When the (010) surface plane of AlCoLa (P2$_{1}$/c) (8.8 Å film) is calculated with r²SCAN+rVV10, the surface energy is 1.27 J/m2.
We ran r2SCAN on the (11$\bar{2}$0) surface plane of GaTiZn (P$\bar{6}$m2) (12.5 Å film) and found that its surface energy is 1.55 J/m2.
When the (100) surface plane of F$_{5}$Fr$_{2}$OV (I4mm) (9.5 Å film) is calculated with r2SCAN, the surface energy is 0.15 J/m2.
When the (001) surface of MgZrSb (I4/mmm) (7.4 Å film) is calculated with MS-B86bl (remark: doubtful: it includes the strain energy of another functional's geometry), the surface energy is 0.53 J/m2.
When the (010) surface plane of Au$_{4}$Cu$_{5}$Zn (C2/m) (7.7 Å film) is calculated with HSE06 (remark: doubtful: it includes the strain energy of another functional's geometry), the surface energy is 1.18 J/m2.
We ran HSEsol on the (110) surface of BaCaZnAs2 (Cmc21) (16.7 Å film) (remark: doubtful: it includes the strain energy of another functional's geometry) and found that its surface energy is 0.95 J/m2.
We ran LDA on the (010) surface of PdAuAg4 (C2/m) (4.1 Å film) (remark: doubtful: it includes the strain energy of another functional's geometry) and found that its surface energy is 1.60 J/m2.
We ran HSE06 on the (11$\bar{2}$0) surface plane of BiLaTeY (R3m) (6.7 Å film) (remark: doubtful: it includes the strain energy of another functional's geometry) and found that its surface energy is 0.85 J/m2.
We ran PBEsol on the (0001) surface plane of Mo$_{3}$RbSe$_{3}$ (P6$_{3}$/m) (8.9 Å film) and found that its surface energy is 0.96 J/m2.
When the (100) surface plane of ordered TlBr$_{0.8}$I$_{0.2}$ (C2/m) (6.8 Å film) is calculated with r2SCAN, the surface energy is 0.20 J/m2.
We ran PET-MAD-S 1.6 (machine-learned potential) on the (100) surface of La2Ni2In (P4/mbm) (3.8 Å film) and found that its surface energy is 1.02 J/m2.
When the (101) surface of Sc3RhCo2 (P4/mmm) (11.8 Å film) is calculated with MACE-MPA-0 (machine-learned potential), the surface energy is 1.93 J/m2.
When the (010) surface plane of Al$_{6}$Pd$_{5}$ (C2/m) (12.6 Å film) is calculated with PBEsol, the surface energy is 1.43 J/m2.
We ran r²SCAN+SOC on the (100) surface plane of AgAuPdY (I$\bar{4}$m2) (4.2 Å film) (remark: doubtful: it includes the strain energy of another functional's geometry) and found that its surface energy is 1.15 J/m2.
When the (11$\bar{2}$0) surface plane of ordered In$_{0.75}$Ga$_{0.25}$As (P3m1) (4.2 Å film) is calculated with PET-OMat-S+D3(BJ) (machine-learned potential), the surface energy is 0.55 J/m2.
We ran MACE-MPA-0 (machine-learned potential) on the (11$\bar{2}$0) surface plane of AuIn$_{2}$NiPd (P3m1) (6.5 Å film) and found that its surface energy is 0.85 J/m2.
When the (10$\bar{1}$0) surface plane of Al$_{6}$FeGe$_{2}$ (P$\bar{6}$2m) (11.7 Å film) is calculated with HSE06 (remark: doubtful: it includes the strain energy of another functional's geometry), the surface energy is 0.70 J/m2.
When the (11$\bar{2}$0) surface plane of CSnV$_{2}$ MAX phase (P6$_{3}$/mmc) (7.7 Å film) is calculated with HSE06 (remark: doubtful: it includes the strain energy of another functional's geometry), the surface energy is 2.04 J/m2.
When the (11-20) surface of Sr6Pt2Au (P-31m) (14.8 Å film) is calculated with PET-OMat-S (machine-learned potential), the surface energy is 0.46 J/m2.
When the (0001) surface plane of ordered W$_{0.6}$Mo$_{0.4}$ (R$\bar{3}$m) (4.5 Å film) is calculated with MS-PBEl (remark: doubtful: it includes the strain energy of another functional's geometry), the surface energy is 3.64 J/m2.
We ran r2SCAN on the (100) surface plane of Ir$_{3}$Ti$_{4}$V (I4/mmm) (4.3 Å film) and found that its surface energy is 2.12 J/m2.
When the (100) surface plane of AgAsIn$_{2}$Se$_{2}$ (I$\bar{4}$m2) (4.3 Å film) is calculated with WC (remark: doubtful: it includes the strain energy of another functional's geometry), the surface energy is 0.36 J/m2.
When the (10$\bar{1}$0) surface plane of BaCoO$_{2}$ (P3$_{1}$21) (11.5 Å film) is calculated with r2SCAN (remark: doubtful: the cell isn't fully relaxed), the surface energy is 0.75 J/m2.
We ran EAM (force field) on the (0001) surface plane of FeNi$_{3}$ (P6$_{3}$/mmc) (6.0 Å film) and found that its surface energy is 1.63 J/m2.